DFT results

crystal	system	theory	remark	longest edge of the pseudocubic cell [angstrom]
monoclinic (P21/c) Hf0.75Zr0.25O2 with Sr on 6.25% of the cation sites and compensating vacancies on 3.12% of the O sites	stress-free, one quasi-random Hf23Zr7Sr2O62 cell	LDA	not checked against measurements	5.235